V2Co3Ga [Cmmm] | DFT (r2SCAN) | Fermi-level DOS projected onto V 3d orbitals (per eV per V atom): 0.57 | Fermi-level DOS projected onto Co 3d orbitals (per eV per Co atom): 0.18 | Fermi-level DOS projected onto Ga 4s orbitals (per eV per Ga atom): 0.040 | Fermi-level DOS projected onto Ga 4p orbitals (per eV per Ga atom): 0.081